At the hybrid DFT (HSE06) level, rhombohedral Sr4Lu3F17 [#148] shows a net magnetic moment μ of 0.0 μB per atom.
According to DFT (r2SCAN), tetragonal ScV2Pd4Sb4 [#121] has a net magnetic moment μ of 0.0 μB per atom.
At the r²SCAN+rVV10 level, monoclinic Fe3VS4 [#9] shows a net magnetic moment μ of 0.0 μB per atom.
At the r²SCAN+rVV10 level, Y2Te2S [Cmcm] shows a net magnetic moment μ of 0.0 μB per atom.
At the DFT (r2SCAN) level, monoclinic Nb3Ge5 [#5] shows a net magnetic moment μ of 0.0 μB per atom.
According to r²SCAN+rVV10, Os2HfSi [Fm-3m] has a net magnetic moment μ of 0.0 μB per atom.
According to r²SCAN+rVV10, hexagonal YZr2Te3 [#187] has a net magnetic moment μ of 0.0 μB per atom.
At the DFT (r2SCAN) level, triclinic Ca5VP4 [#1] shows a net magnetic moment μ of 0.0 μB per atom.
According to rev-vdW-DF2, orthorhombic TiSe5 [#63] has a net magnetic moment μ of 0.0 μB per atom.
According to r²SCAN+rVV10, rock-salt LiBr [Fm-3m] has a net magnetic moment μ of 0.0 μB per atom.
At the DFT (r2SCAN) level, monoclinic HfNbSi2 [#7] shows a net magnetic moment μ of 0.0 μB per atom.
According to DFT (r2SCAN), monoclinic MgTiNb2 [#6] has a net magnetic moment μ of 0.0 μB per atom.
At the DFT (r2SCAN) level, hexagonal Li2MgTi3Sb2Te3 [#186] shows a net magnetic moment μ of 0.0 μB per atom.
At the DFT (r2SCAN) level, tetragonal Mn3B [#82] (remark: the magnetic order is undecided) shows a net magnetic moment μ of 0.0 μB per atom.
At the r²SCAN+rVV10 level, monoclinic Sc2SbS5 [#5] shows a net magnetic moment μ of 0.0 μB per atom.
At the r²SCAN+rVV10 level, triclinic FePdSnGeS4 [#1] shows a net magnetic moment μ of 0.0 μB per atom.
At the r²SCAN+rVV10 level, P2O2Te [C2/c] shows a net magnetic moment μ of 0.0 μB per atom.
At the DFT (r2SCAN) level, monoclinic V3C2 [#12] (remark: the magnetic order is undecided) shows a net magnetic moment μ of 0.0 μB per atom.
At the DFT (r2SCAN) level, cubic Ho2Ir6B [#225] (remark: 4f moments left out) shows a net magnetic moment μ of 0.0 μB per atom.
According to DFT (r2SCAN), tetragonal Fe4Ni3PtSi16 [#139] has a net magnetic moment μ of 0.0 μB per atom.
According to r²SCAN+rVV10, rhombohedral Mg2O(CN2) [#166] has a net magnetic moment μ of 0.0 μB per atom.
At the DFT (r2SCAN) level, orthorhombic Ti2VAl [#63] shows a net magnetic moment μ of 0.5 μB per atom.
According to DFT (r2SCAN), orthorhombic CrHf4N3 [#57] has a net magnetic moment μ of 0.0 μB per atom.
According to DFT (r2SCAN), monoclinic Sc2SnGe [#11] has a net magnetic moment μ of 0.0 μB per atom.